First-principles data

[optB88-vdW] VNCl4 in P-1, neutral nitrogen interstitial (N_{i}), 36 atoms per supercell, pure elements as reference (remark: doubtful: it includes the strain energy of another functional's geometry): E_f = 0.9 eV
[r2SCAN+D3(BJ)] TiHf2Se3Te3 in P3m1, neutral selenium monovacancy (VSe) (site 3 of 3), 36 atoms per supercell, pure elements as reference: E_f = 4.4 eV
[vdW-DF3-opt1] BiZnSrH in P3m1, neutral strontium monovacancy (VSr), 36 atoms per supercell, pure elements as reference (remark: doubtful): E_f = 4.0 eV
[rVV10] ordered GaSe0.375S0.625 in P3m1, neutral sulfur monovacancy (VS) (site 3 of 5), 48 atoms per supercell, pure elements as reference: E_f = 3.1 eV
[DFT (r2SCAN)] Ga2InAs3 in Pmm2, neutral gallium on the indium site (GaIn), 24 atoms per supercell, pure elements as reference: E_f = -0.2 eV
[PET-MAD-S 1.6 (machine-learned potential)] GaHfS in P4/nmm, neutral gallium monovacancy (VGa), 24 atoms per supercell, pure elements as reference: E_f = 1.8 eV
[PET-OMat-S (machine-learned potential)] Al2NiRu2 in I4mm, neutral aluminum monovacancy (VAl) (8-fold site), 25 atoms per supercell, pure elements as reference: E_f = 3.6 eV
[MACE-MPA-0 (machine-learned potential)] V2NbMoTe8 in Pmm2, neutral H interstitial, 24-atom cell, from the pure elements (remark: doubtful: it includes the strain energy of another functional's geometry): E_f = -0.1 eV
[AM05] La3IrNi2Sn3 in P31m, neutral Ir-on-La antisite, 27-atom cell, from the pure elements (remark: doubtful: it includes the strain energy of another functional's geometry): E_f = 3.6 eV
[PET-OMAD-S (machine-learned potential)] CsRbAg2HfSe4 in P2, neutral Rb vacancy, 36-atom cell, from the pure elements: E_f = 2.4 eV
[PET-OMat-S (machine-learned potential)] MgCa4 in I4/m, neutral magnesium monovacancy (VMg), 25-site supercell, μ_Ca at the Ca-rich limit: E_f = 0.5 eV
[DFT (PBEsol)] Zr4InC2S in P-6m2, neutral C interstitial, 32-atom cell, from the pure elements: E_f = 2.3 eV
[r2SCAN+SOC] NbZr5HfN7 in R3m, neutral hafnium on the zirconium site (HfZr) (site 1 of 5), 42 atoms per supercell, pure elements as reference (remark: doubtful: it includes the strain energy of another functional's geometry): E_f = 0.1 eV
[DFT (r2SCAN)] Zn5Cd2S5Se2 in R3m, neutral zinc monovacancy (VZn) (site 1 of 5), 42 atoms per supercell, pure elements as reference: E_f = 4.5 eV
[MACE-MPA-0 (machine-learned potential)] CsCuS in Cmcm, neutral Cu vacancy, 36-atom cell, from the pure elements: E_f = 0.5 eV
[MS-PBEl] HfY2N3 in I4/mmm, neutral nitrogen monovacancy (VN) (next to 4 Hf and 2 Y), 30 atoms per supercell, pure elements as reference (remark: doubtful: it includes the strain energy of another functional's geometry): E_f = 3.3 eV